DFT results

| compound | space group | case | functional | remark | result |
|---|---|---|---|---|---|
| wurtzite zinc monoxide | - | Cu_Zn-N_O pair, charge +3, spin 1/2, about Cs symmetry, nucleus: O with 4 Zn at 1.89 to 1.99 Å, 4.05 Å from the atom with the most spin | r²SCAN on HSE06 geometries | may be spin-contaminated | ¹⁷O quadrupolar coupling constant C_Q -1.10 MHz; net spin within the atom's Voronoi cell 0.002 electrons |
| HfSiO4 | I41/amd | N on O's site next to P on Si's site, charge -1, spin 1/2, about C1 symmetry, nucleus: O with 1 Si at 1.61 Å and 2 Hf at 2.18 to 2.19 Å, 2.19 Å from the atom with the most spin, the lower in isotropic coupling's size of 2 such | DFT-HSE06 | this charge is never the stable one; the sign means little, as η is near 1 | ¹⁷O quadrupolar coupling constant C_Q -2.77 MHz; EFG asymmetry parameter η 1 |
| cubic indium monophosphide | F-43m, no. 216 | N_P-O_P pair, charge 0, spin 1/2, about Cs symmetry, nucleus: O with 3 In at 2.19 to 2.20 Å, part of the defect, 3.15 Å from the atom with the most spin | r²SCAN on HSE06 geometries | - | ¹⁷O quadrupolar coupling constant C_Q 5.41 MHz; net spin within the atom's Voronoi cell 0.076 electrons |
| alpha-Al2O3 | R-3c | Ga on Al's site next to Y on Al's site, charge -1, spin 1/2, about C1 symmetry, nucleus: O with 2 Al at 1.74 to 1.83 Å, 1 Ga at 2.04 Å and 1 Y at 2.20 Å, 2.04 Å from the atom with the most spin | r²SCAN on HSE06 geometries | this charge is never the stable one | ¹⁷O quadrupolar coupling constant C_Q 2.42 MHz; net spin within the atom's Voronoi cell 0.131 electrons |
| ZrSiO4 | I41/amd | La on Zr's site next to interstitial H, charge +1, spin 1/2, about C1 symmetry, nucleus: O with 1 Si at 1.68 Å, 1 Zr at 2.22 Å and 1 La at 2.58 Å, with the most spin | r²SCAN on HSE06 geometries | this charge is never the stable one | ¹⁷O quadrupolar coupling constant C_Q -5.92 MHz; net spin within the atom's Voronoi cell 0.395 electrons |
| monoclinic hafnium(IV) oxide | - | S_O-Ti_Hf pair, charge +1, spin 1/2, on the O site with 3 Hf at a mean 2.08 Å, about C1 symmetry, nucleus: O with 3 Hf at 2.12 to 2.24 Å and 1 Ti at 2.45 Å, 2.72 Å from the atom with the most spin | r²SCAN on HSE06 geometries | this charge is never the stable one | ¹⁷O quadrupolar coupling constant C_Q 0.50 MHz; net spin within the atom's Voronoi cell 0.030 electrons |
| monoclinic zirconium(IV) oxide | - | Hf_Zr-Si_Zr pair, charge -1, spin 1/2, about C1 symmetry, nucleus: O with 1 Si at 1.66 Å, 1 Hf at 2.12 Å and 1 Zr at 2.22 Å, 1.66 Å from the atom with the most spin | r²SCAN on HSE06 geometries | - | ¹⁷O quadrupolar coupling constant C_Q -3.13 MHz; net spin within the atom's Voronoi cell 0.052 electrons |
| ordered Hf0.5Zr0.5O2 | Pc, no. 7 | Al_Zr-Y_Hf pair, polar orthorhombic phase, Hf and Zr in alternate (001) planes, charge -1, spin 1/2, about C1 symmetry, nucleus: O with 1 Al at 2.00 Å, 1 Zr at 2.06 Å and 1 Hf at 2.17 Å, 2.47 Å from the atom with the most spin | r²SCAN on HSE06 geometries | this charge is never the stable one | ¹⁷O quadrupolar coupling constant C_Q -1.56 MHz; net spin within the atom's Voronoi cell 0.125 electrons |
| α-quartz SiO2 | P3221 | Cd on Si's site, charge +1, spin 3/2, about C1 symmetry, nucleus: O with 1 Si at 1.67 Å, with the most spin | r²SCAN on HSE06 geometries | a lower, rearranged state exists | ¹⁷O quadrupolar coupling constant C_Q -13.2 MHz; net spin within the atom's Voronoi cell 0.941 electrons |
| rutile germanium(IV) oxide | P42/mnm, no. 136 | Cu_Ge center, charge +1, spin 2, about C2v symmetry, nucleus: O with 1 Cu at 1.98 Å and 2 Ge at 1.98 to 2.04 Å, 1.98 Å from the atom with the most spin, mean of 2 alike | r²SCAN on HSE06 geometries | not a gapped ground state in this method | ¹⁷O quadrupolar coupling constant C_Q -5.31 MHz; net spin within the atom's Voronoi cell 0.736 electrons |
| cubic yttrium sesquioxide | - | V_Y-H_i pair, charge -1, spin 1/2, on the Y site with 6 O at a mean 2.28 Å, about C1 symmetry, nucleus: O with 4 Y at 2.28 to 2.35 Å, 2.81 Å from the atom with the most spin | PBEsol on HSE06 geometries | this charge is never the stable one; the sign means little, as η is near 1 | ¹⁷O quadrupolar coupling constant C_Q 1.30 MHz |
| anatase titanium(IV) oxide | - | N_O-Y_Ti pair, charge -1, spin 1/2, about C2v symmetry, nucleus: O with 2 Ti at 1.85 to 1.93 Å and 1 Y at 2.14 Å, 2.73 Å from the atom with the most spin, mean of 2 alike | r²SCAN on HSE06 geometries | this charge is never the stable one | ¹⁷O quadrupolar coupling constant C_Q -0.49 MHz; net spin within the atom's Voronoi cell 0.004 electrons |
| tetragonal strontium titanium trioxide | - | Cd_Ti center, charge -1, spin 1/2, about C1 symmetry, nucleus: O with 2 Ti at 1.89 to 2.06 Å and 2 Sr at 2.72 to 2.74 Å, 2.69 Å from the atom with the most spin | DFT-HSE06 | this charge is never the stable one; some of the distortion may be the host's own; the sign means little, as η is near 1 | ¹⁷O quadrupolar coupling constant C_Q 1.13 MHz; EFG asymmetry parameter η 0.92 |
| beta-gallium sesquioxide | C2/m, no. 12 | Ca_Ga-Ti_Ga pair, charge +1, spin 1/2, on the Ga site with 6 O at a mean 2.00 Å and the Ga site with 6 O at a mean 2.00 Å, about C1 symmetry, nucleus: O with 3 Ga at 1.84 to 1.97 Å, 2.79 Å from the atom with the most spin | r²SCAN on HSE06 geometries | - | ¹⁷O quadrupolar coupling constant C_Q 3.41 MHz; net spin within the atom's Voronoi cell 0.101 electrons |
| rock-salt magnesium monoxide | - | Na_Mg-Ti_Mg pair, charge -1, spin 1, about C2v symmetry, nucleus: O with 6 Mg at 2.10 to 2.11 Å, 4.69 Å from the atom with the most spin, mean of 4 alike | r²SCAN on HSE06 geometries | - | ¹⁷O quadrupolar coupling constant C_Q 0.05 MHz; net spin within the atom's Voronoi cell 0.001 electrons |
| hexagonal La2O3 | P-3m1 | Ge on La's site next to interstitial O, charge +2, spin 1/2, about C1 symmetry, nucleus: O with 1 O at 1.32 Å and 5 La at 2.61 to 3.20 Å, 1.32 Å from the atom with the most spin | r²SCAN on HSE06 geometries | - | ¹⁷O quadrupolar coupling constant C_Q -14.2 MHz; net spin within the atom's Voronoi cell 0.345 electrons |